Simulation summary

At the r2SCAN+rVV10 level, the band of the O-H stretch of weakly hydrogen-bonded OH bonded to Si (the higher in wavenumber of 2 such; 2 modes per cell) at the reacting site before the step O-H* + SiMe3(NMe2) → O-SiMe3* + HNMe2 on α-cristobalite SiO2(101) with 4.9 single silanols per nm² (1.6 nm² cell) (remark: not checked against measurements) shows an out-of-plane IR intensity per cell of 7.8 km/mol.

At the rev-vdW-DF2 level, the band of the symmetric Ge-H stretch of GeH2 bonded to two Ge (one mode per cell) at the reacting site after the step Ge2H6(g) → Ge2H5* + H* (at the two atoms of one dimer (bare Si and bare Ge)) on clean Si(001)-2×1 (2.4 nm² cell) (remark: not checked against measurements; the product may have lower forms) shows an out-of-plane IR intensity per cell of 21 km/mol.